Computed values

formula, symmetry, case, functional, remark, result
ScBiSb2Te6, -, "neutral tellurium-site vacancy (site 4 of 6) in a sheet, 20-atom cell, chemical potentials of the pure elements", DFT-r2SCAN, doubtful: it includes the strain energy of another functional's geometry, defect formation enthalpy ΔHf 2.0 eV
Co2Cu3, Immm, -, DFT-PBE, -, density of electronic states g(E) within roughly 0.2 eV on either side of the Fermi level 1.018 states/eV per atom; spin polarisation in the vicinity of the Fermi level -68.16 %; maximum site-projected spin moment 1.636 μB
ScSbSeTe2, R3m, "2D sheet, thickness 1 layer", PBE+D3(BJ), doubtful, conduction band minimum below the vacuum level 3.4 eV
ordered Sc0.5In0.5N, Pmm2, "lead on the indium site (site 1 of 3), 1-in-6 replacement", DFT (LDA), doubtful: it includes the strain energy of another functional's geometry, substitution energy E_sub 2.2 eV
ordered ScAl0.5Ga0.5O3, R3, -, SevenNet-0 (machine-learned potential), -, ΔEf -3.0 eV atom⁻¹
ordered In0.5Ga0.5AlS3, Cm, "(010) face, film thickness 7.4 Å", DFT-PBE, doubtful: it includes the strain energy of another functional's geometry, surface energy 0.5 J/m2
ordered Mg0.5Hg0.25Zn0.25Te, R3m, "(11-20) face, film thickness 9.1 Å", DFT-PBE, -, calculated band gap 1.6 eV
ordered InSe0.5S0.5, P-3m1, -, DFT (LDA), doubtful: the gap is so narrow that the bands may be inverted, conduction-band effective mass 0.07 mₑ
YB2C2, P4/mbm, -, DFT-PBEsol, -, ΔEf -0.5 eV atom⁻¹
PdZnAl4, I422, -, PET-OMat-S (machine-learned potential), -, lowest optical phonon frequency at Γ (imaginary shown as negative) 79.91 cm-1
NiH, -, "(001) film, about 7 Å thick, with Co for the outermost Ni", DFT-PBE, -, density of electronic states g(E) within roughly 0.2 eV on either side of the Fermi level 0.863 states/eV per atom; spin polarisation in the vicinity of the Fermi level -66.04 %; maximum site-projected spin moment 1.389 μB
TiAl3O6, R3, -, r2SCAN+D3(BJ), doubtful, density of electronic states g(E) within roughly 0.4 eV on either side of the Fermi level 0.267 states/eV per atom; spin polarisation in the vicinity of the Fermi level 99.98 %
ordered Cd0.5Hg0.5Te, P-4m2, "neutral tellurium antisite on the mercury site, periodic cell with 32 atoms", BLYP, -, calculated gap between the highest occupied and lowest unoccupied levels 0.162 eV
TaNbO5, Pm, "neutral Ta interstitial, 28-atom cell", DFT-PBE, "doubtful: the moment doesn't fit the electron count, so bands are partly filled on this k-mesh", M_tot per cell 0.851 μB; maximum site-projected spin moment 0.425 μB
ordered Ge0.5Si2.5N4, Pm, "carbon on the nitrogen site (site 6 of 8), 1-in-24 replacement", r2SCAN+rVV10, -, calculated largest spacing between adjacent energy levels near the Fermi level 2.713 eV; calculated gap between the highest occupied and lowest unoccupied levels 1.265 eV
zinc-blende Si0.5Ge0.5, -, "neutral germanium-site vacancy, Ge-rich limit, 32-atom supercell", DFT-r2SCAN, -, defect formation enthalpy ΔHf 4.1 eV